Calculated properties

Within RPBE, Si substituting for Ni at the Σ9 (221)[1-10] symmetric tilt grain boundary in CsCl-type NiAl (1.35 solute atoms per nm²) (remark: not checked against measurements; a lower structure may exist) is found to have an energy of segregation from the same kind of site in bulk NiAl to the most stable site (negative if bound) of -1.54 eV.